Simulation summary

## surface step RhH(CO)2* + H* → Rh(CO)2* + H2* on the (111) face of rhodium
rev-vdW-DF2 results
remark: the barrier may be too low, as DFT didn't follow the whole path
Rh–H distance in the transition state, breaking bond: 2.37 angstrom
hydrogen–hydrogen distance in the transition state (bond being made): 1.06 angstrom
magnitude of the TS imaginary frequency with the slab atoms held fixed: 260 cm^-1
q_ads(TS), net Bader charge: 0.03 e
ZPE correction to the forward barrier: -0.04 eV